Crystal; Symmetry; Method; Computed E_gap [eV]
hexagonal Ti12AlCd3P2; No. 174; PBEsol; 0.00
tetragonal V4CrTe4; No. 87; HSE06; 0.66